(112̄0) In₂AuNi₂ surface [P3m1], film 8.6 angstroms in thickness; PBEsol; DOS near E_F (about ±0.2 eV) 0.537 states/eV per atom